HfZr2Ag (P4/mmm) / r²SCAN+D3(BJ)-ATM / density of electronic states g(E) within roughly 0.2 eV on either side of the Fermi level 0.712 states/eV per atom
Nb4ZnSi (P4/mcc), indium at the silicon position (In_Si), 1 out of 4 / rMS-RPBEl (remark: doubtful: it includes the strain energy of another functional's geometry) / substitutional energy 3.09 eV
SiO2 (P1) / r2SCAN / optical transition energy (median) 14.36 eV
ordered Sn0.25Ge0.75O (P1) / r²SCAN+rVV10 / average distance from Sn to its 3 nearest neighbors 2.166 Å
ordered Hf0.75Ti0.25Se2 (R-3m), 2D sheet, 2L / LDA / density of electronic states g(E) within roughly 0.2 eV on either side of the Fermi level 0.122 states/eV per atom
(101) UCuSb2 surface (P4/nmm), d_slab = 3.9 Å / r2SCAN (remark: doubtful: the cell isn't fully relaxed) / density of electronic states g(E) within roughly 0.2 eV on either side of the Fermi level 0.467 states/eV per atom / spin polarisation of the electronic states near the Fermi level 36.14 % / max. atomic spin moment m_s 2.743 μB
(101) MnFe2F8 surface (I-42m), d_slab = 13.0 Å / r2SCAN (remark: not the ground state) / magnetic moment 1.36 Bohr magnetons per atom
(11-20) Nb2AuC surface (R3m), d_slab = 4.7 Å / HSE06 / computed band gap 0.00 eV
(110) Sc3Te4 surface (C2/m), d_slab = 3.9 Å / HSE06 / work function φ 3.87 eV
(110) Pt3Ag7 surface (Pmm2), d_slab = 4.6 Å / vdW-DF-cx / work function φ 5.01 eV
hexagonal Fe3Sn, indium at the iron position (In_Fe), 1 out of 18 / SCAN+rVV10 (remark: doubtful: it includes the strain energy of another functional's geometry) / substitutional energy 1.22 eV
ordered Ga0.125Al0.875N (Fmm2), neutral nitrogen-site vacancy (V_N) (site 2 of 5), 64-atom supercell, referenced to the pure elements / PBEsol (remark: doubtful: the cell isn't fully relaxed) / E_form 4.54 eV